Compound & Space group & Case & Method & Remark & Result \\
\hline
InAu$_{4}$ & C2/m, #12 & neutral krypton interstitial (Kr$_\text{i}$), 30-atom supercell & r²SCAN+SOC & - & average DOS within approximately ±0.4 eV of the Fermi level 0.257 states/eV per atom \\
TaAsTe & Immm, #71 & (100) face, 7.1-Å-thick slab & r²SCAN & - & average DOS within approximately ±0.2 eV of the Fermi level 0.586 states/eV per atom \\
Ti4TaAl5 & P2/m & (110) surface, 10.3 Å film & optB88-vdW & - & computed band gap 0.00 eV \\
Y2ScN3 & Immm & - & PBEsol & without LO-TO splitting & top zone-centre optical mode 529 cm⁻¹ \\
Cs2KMoBr4Cl2 & I4/mmm & - & DD-r²SCANH & - & largest local magnetic moment (spin contribution) 2.590 Bohr magnetons \\
Fe4PdPtB4 & P4/m & - & SevenNet-l3i5 (machine-learned potential) & - & mean atomic volume 9.9 A^3/atom \\
MoUC$_{2}$ & Pnma, #62 & tungsten on the molybdenum site (WMo), with 25% tungsten & r²SCAN & - & lattice constant a 5.627 Å; b-axis lattice constant 3.220 Å; unit cell dimension c 11.03 Å; average nearest-neighbor distance at the 5-coordinate dopant site 2.158 Å; volume change per atom 0.025 % \\
MgAgAs-type PtTiGe & - & - & PBEsol+DMFT & - & highest long-lived on-site d-electron moment in the paramagnetic (PM) phase 0.065 Bohr magnetons; largest instantaneous d-shell magnetic moment 1.557 Bohr magnetons \\
Ti$_{2}$CSi & P6$_{3}$/mmc, #194 & gallium on the silicon site (GaSi), 1 of 8 replaced & r²SCAN+rVV10 & - & substitution energy E$_{sub}$ 0.06 eV \\
Sc$_{3}$Sb$_{2}$Te & P6$_{3}$/mmc, #194 & phosphorus on the tellurium site (PTe), 1 of 6 replaced & HSE06 & - & average DOS within approximately ±0.4 eV of the Fermi level 0.312 states/eV per atom \\
ZrHfSbAs & P$\bar{3}$m1, #164 & - & r²SCAN & - & average DOS within approximately ±0.2 eV of the Fermi level 0.257 states/eV per atom \\
In$_{6}$P$_{2}$As$_{3}$Sb & P1, #1 & silicon on the phosphorus site (SiP) (site 1 of 2), 1 of 4 replaced & r²SCAN+rVV10 & - & computed E$_{LUMO}$ − E$_{HOMO}$ 0.000 eV \\